DFT results

Compound  Symmetry  Method  Remark  Result
C12H12O2  P21/c, #14  r²SCAN+rVV10  -  bulk modulus divided by modulus of rigidity 2.27; longitudinal wave speed cL 3.78 km/s; speed of sound (transverse waves) 1.99 km/s; mean sound velocity vm 2.23 km/s; ΘD 326 K; lower limit of lattice thermal conductivity 1.0 W m-1 K-1
Co1 Hf2 Sb1  P21/m, #11  r²SCAN  -  partial DOS of Hf 5d states at EF per eV and Hf atom 0.56; partial DOS of Co 3d states at EF per eV and Co atom 0.54; partial DOS of Sb 5s states at EF per eV and Sb atom 0.009; partial DOS of Sb 5p states at EF per eV and Sb atom 0.15
Ag1 Ir5 Y6  Immm, #71  r²SCAN  -  density of states at the Fermi energy 0.42 per eV per atom
Ca3ZnAl4O10  Pca21  r²SCAN  -  electron effective mass 0.46 m0
O7 P2 Pb1  P21, #4  r²SCAN  -  VB1–VB2 splitting 0.00 eV
K4 O4 Os1  C2/m, #12  r²SCAN  -  second-order elastic constant C11 55.0 GPa; second-order elastic constant C12 20.9 GPa; second-order elastic constant C13 22.3 GPa; second-order elastic constant C22 95.9 GPa; second-order elastic constant C23 13.4 GPa; second-order elastic constant C33 71.0 GPa
ThNi2Al3  P6/mmm  r²SCAN  -  mean atomic volume 16.4 Å^3/atom
Be4 O7 Te1  F-43m, #216  r²SCAN  -  electron occupation of the 5s subshell per tellurium atom 0.7; centroid of the occupied Te 5s PDOS (E_VBM = 0) -9.98 eV; electron occupation of the 5p subshell per tellurium atom 1.3; centroid of the occupied Te 5p PDOS (E_VBM = 0) -5.92 eV; electron occupation of the 2p subshell per oxygen atom 5.0; centroid of the occupied O 2p PDOS (E_VBM = 0) -2.98 eV
Ag1 Cu1 Pt2  R3m, #160  r²SCAN  -  electron occupation of the 5d subshell per platinum atom 9.1; DOS-weighted average of E − EF over occupied Pt 5d states -3.15 eV; electron occupation of the 3d subshell per copper atom 9.8; DOS-weighted average of E − EF over occupied Cu 3d states -2.22 eV; electron occupation of the 4d subshell per silver atom 9.9; DOS-weighted average of E − EF over occupied Ag 4d states -4.62 eV
Ba1 Ce2 N5 Np1  Immm, #71  r²SCAN  -  ΔE_hull 7 meV/atom; cohesion energy 5.70 eV per atom; crystallographic density Dx 7.99 g/cm3; E_form (SOC) -1.476 eV per atom
C2 Ga2 Nb1 Ta3  P3m1, #156  r²SCAN  -  D(EF) with spin-orbit interaction 0.40 per eV per atom
MnRh2Al3  P4/mmm  r²SCAN  metallic, and in good metals electrons carry most of the heat  bulk modulus divided by modulus of rigidity 1.56; longitudinal wave speed cL 6.38 km/s; speed of sound (transverse waves) 3.75 km/s; mean sound velocity vm 4.16 km/s; ΘD 522 K; lower limit of lattice thermal conductivity 1.4 W m-1 K-1
Ca1 La2 Rh1 Sr1  P4/mmm, #123  r²SCAN  -  average Bader charge of Sr 0.68 e; average Bader charge of Ca 1.18 e; average Bader charge of La 0.34 e; average Bader charge of Rh -2.55 e
Cu3 Se3 Sr1  R-3, #148  HSE06  -  calculated bandgap energy 0.00 eV
ThCr2Si2-type TlCo2S2  I4/mmm, #139  r²SCAN  -  bandwidth of hyperbolic dispersion 0.31 eV; ⟨ε2^inter⟩ (800–2500 nm) 4.0
K1 O4 Pt2 Rb1  Amm2, #38  r²SCAN  -  electron effective mass me* along the a direction 3.2 m0